| crystal | space group | system | theory | remark | electronic density of states near the Fermi level (within about 0.4 eV) [states/eV per atom] |
|---|---|---|---|---|---|
| NbSiC2 | R3m, rhombohedral | neutral missing niobium atom (V_Nb), 28-atom simulation cell | AM05 | doubtful | 0.274 |
| Mo | Im-3m, cubic | - | DFT (LDA) | - | 0.608 |